Computed values

Task: estimate the r2SCAN result for N1 Se1 Ti3 [Cmcm, no. 63].
Answer: field gradient Vzz (N) -1.96 ×10²¹ V/m², field gradient's asymmetry (N) 0.25, quadrupole coupling size (N) 0.971 MHz, highest NQR line (N) 0.789 MHz, field gradient Vzz (Se) -7.76 ×10²¹ V/m² and field gradient's asymmetry (Se) 0.50